* ordered Cd$_{0.5}$Zn$_{0.5}$Se in R3m, no. 160, lattice fixed to that of CdZnS$_{2}$: DFT (PBE) mean distance to the nearest neighbour 2.423 Å, mean distance from the Se site to its 4 nearest neighbours 2.471 Å